We ran PET-OMAD-S (machine-learned potential) on Pb2CdSn3S6 (C2/m) (-3% uniaxial strain along [100]) and found that its cell volume per atom is 24 Å³/atom. When Co2Ga3Ni (P4/mmm, #123) ((001) biaxial strain, ε = -1%) is calculated with r2SCAN meta-GGA, the cell volume per atom is 12 Å³/atom. We ran vdW-DF-cx on CMgN2 (R-3m, #166) (-1% uniaxial strain parallel to [0001]) and found that its cell volume per atom is 11 Å³/atom. We ran r2SCAN meta-GGA on Al3Co3TaW (Pmm2, #25) (remark: doubtful) and found that its cell volume per atom is 14 Å³/atom.